- ordered PbS0.5Se0.5(0 1 0) slab (C2/m, #12), slab thickness = 10.5 Å: PBEsol electron work function 4.2 eV
- TaNbP2 (Pc), (010) surface, 9.4 Å film: PBE electron work function 4.1 eV
- ordered Sn1.5Ge0.5C(11-20) slab (P3m1, #156), slab thickness = 5.7 Å: PBEsol electron work function 4.3 eV
- GST-124(10-11) slab (R-3m, #166), slab thickness = 3.7 Å: PBEsol electron work function 4.9 eV
- ReMoS4 (Cm, #8), atomically thin sheet, 1 ML: PBE+D3(BJ) electron work function 4.5 eV
- Y2C2IBr (Cm, #8), atomically thin sheet, 1 ML: r2SCAN (remark: doubtful) electron work function 4.3 eV
- NbTiSi4(0 1 0) slab (P21/m, #11), slab thickness = 7.1 Å: r²SCAN+rVV10 electron work function 4.5 eV
- FeB-type hafnium monosilicide(1 0 0) slab, slab thickness = 10.3 Å: LDA electron work function 3.1 eV
- lutetium nickel borocarbide(1 0 0) slab (I4/mmm, #139), slab thickness = 6.9 Å: PBE electron work function 4.3 eV
- NbTiGe4(1 1 0) slab (F222, #22), slab thickness = 8.6 Å: PBEsol electron work function 4.1 eV
- vanadium aluminium carbide MAX phase(10-10) slab (P63/mmc, #194), slab thickness = 7.6 Å: r2SCAN electron work function 4.1 eV
- W2NbTaSi8(0 1 0) slab (Cmm2, #35), slab thickness = 12.0 Å: PBEsol electron work function 4.3 eV
- Sn2PdAu(11-20) slab (P-3m1, #164), slab thickness = 8.5 Å: PBE electron work function 4.4 eV
- PtCeSi2(0 0 1) slab (Cmcm, #63), slab thickness = 4.2 Å: PBE electron work function 4.1 eV
- Mo2WTa(1 1 0) slab (Fm-3m, #225), slab thickness = 6.8 Å: PBEsol electron work function 4.8 eV
- MnP-type nickel monosilicide(0 0 1) slab, slab thickness = 8.3 Å: RPBE electron work function 4.3 eV; vs expt.: NiSi (Pnma): work function 4.84 eV (approximate value)
- rubidium hexabromoantimonate(IV) (Fm-3m, #225), (1 1 1) face, slab thickness = 6.1 Å: PBEsol electron work function 5.4 eV
- rhombohedral elemental antimony(11-20) slab, slab thickness = 8.7 Å: PBEsol electron work function 4.3 eV; vs expt.: Sb (R-3m): work function 4.56 eV (approximate, photoelectric threshold)
- CdCl2-type cobalt dichloride (R-3m, #166), atomically thin sheet, 1 ML: LDA electron work function 5.8 eV
- D0a Ni3Nb(1 0 0) slab, slab thickness = 4.2 Å: r²SCAN+rVV10 electron work function 4.9 eV
- BiPb(1 1 0) slab (P4/mmm, #123), slab thickness = 7.5 Å: PBE electron work function 3.9 eV
- Ag (Fm-3m), (111) surface, 9.6 Å film: PBE electron work function 4.5 eV; vs expt.: work function 4.5 eV (single crystal, (111) face, 298 K, UPS secondary electron cutoff)
- TaNbC2 (R-3m), (11-20) surface, 7.9 Å film: PBEsol electron work function 4.0 eV
- NiCo3Si4(1 0 0) slab (P21, #4), slab thickness = 8.9 Å: PBEsol electron work function 4.9 eV
- SnGeSb4Se8, arsenic-on-selenium substitution (site 4 of 8) in a sheet, 12.5% As substitution: LAK (remark: doubtful) electron work function 5.4 eV
- CoMoSi(1 1 0) slab (F-43m, #216), slab thickness = 9.8 Å: PBEsol electron work function 4.7 eV
- titanium(III) bromide (P-1, #2), atomically thin sheet, 1 ML: PBE+D3(BJ) electron work function 4.9 eV
- InAg3, (111) surface slab, around 10 angstroms thick, outermost indium swapped out for bismuth: PBEsol (remark: doubtful) electron work function 4.2 eV
- Ce2NAs, (11-20) surface slab, slab thickness of about 8 Å, indexed in the ordered cell, Ce atoms nearest the surface replaced with La: PBEsol electron work function 2.4 eV
- NiCoSi4(1 0 0) slab (P4/nmm, #129), slab thickness = 5.6 Å: LDA electron work function 5.1 eV
- NiPdSi2(0 1 0) slab (Pmc21, #26), slab thickness = 17.5 Å: PBE electron work function 4.3 eV
- In8CuAu(0 1 0) slab (C222, #21), slab thickness = 6.1 Å: AM05 electron work function 3.9 eV